Simulation summary

When Bi substituting for S (site 2 of 3) in PdNb2S6 [C2/m] (1 in 18) is calculated with rev-vdW-DF2 (remark: doubtful: it includes the strain energy of another functional's geometry), the substitution energy E_sub is 1.96 eV.
We ran AM05 on the (101) surface of Ba4CaZn [P4/mmm] (8.0 Å film) and found that its surface energy σ is 0.70 J/m2.
When a germanium dopant on a carbon site in rock-salt tantalum carbide [Fm-3m, #225] (1 of 27 replaced) is calculated with r2SCAN+D3(BJ)-ATM (remark: doubtful: it includes the strain energy of another functional's geometry), the substitution energy E_sub is 4.37 eV.
When a (010) slab of Cu₂SiSe₃ [Imm2, #44] (11.5 Å thick film) is calculated with HSE06 hybrid DFT (remark: doubtful: it includes the strain energy of another functional's geometry), the surface energy σ is 0.20 J/m2.
We ran r2SCAN-L on the barium gallium germanide BaGa₂Ge₂ [I4/mmm, #139] (remark: doubtful: it includes the strain energy of another functional's geometry) and found that its E_form is -0.37 eV per atom.
When the (110) surface of V4Mo5 [C2/m] (11.2 Å film) is calculated with DFT (PBEsol), the work function φ is 4.10 eV.
We ran r2SCAN+D3(BJ) on tin disulfide [Cmc2₁, #36] and found that its V/N is 23.0 A^3/atom.
When a neutral nickel-on-tin antisite defect in HfRhNiSn intermetallic [F-43m, #216] (32-atom supercell, elemental reference states) is calculated with r2SCAN meta-GGA, the formation energy E_f is 1.16 eV.
We ran r2SCAN+D3(BJ) on a neutral vacant rubidium site in RbK₂Bi intermetallic [Fm-3m, #225] (32-atom supercell, elemental reference states) and found that its formation energy E_f is 0.91 eV.
When a tantalum dopant on a niobium site in TiNbV₄ intermetallic [F-43m, #216] (1 of 4 replaced) is calculated with PET-OMat-S (machine-learned potential), the substitution energy E_sub is -0.13 eV.
When CaMg₈Y₃ intermetallic [P3m1, #156] is calculated with DFT-LDA, the N(E) within ~0.4 eV of EF is 1.020 states/eV per atom.
We ran DFT (PBEsol) on Pd2Ni [C2/m] (remark: without LO-TO splitting) and found that its highest-frequency Γ mode without LO–TO splitting is 254 1/cm.
When a neutral vacant sulfur site (site 1 of 4) in tungsten molybdenum tin sulfide WMo₂SnS₈ [P-6m2, #187] (48-site supercell) is calculated with rVV10, the N(E) within ~0.4 eV of EF is 0.127 states/eV per atom.
When a neutral aluminum-on-titanium antisite defect (6-fold site) in hafnium titanium aluminum carbide Hf₂Ti₃Al₂C₃ [R-3m, #166] (40-site supercell) is calculated with r2SCAN+SOC, the N(E) within ~0.4 eV of EF is 0.292 states/eV per atom.
When the barium lanthanum bismuth selenide Ba₇LaBi₂Se₄ [P1, #1] (distant dopant pair) is calculated with WC (remark: doubtful: it includes the strain energy of another functional's geometry), the E(pair) − E(isolated defects) is -0.045 eV.
When a tantalum dopant on a niobium site in Z-phase NbCrN (1 of 8 replaced) is calculated with r2SCAN-L, the N(E) within ~0.4 eV of EF is 0.395 states/eV per atom.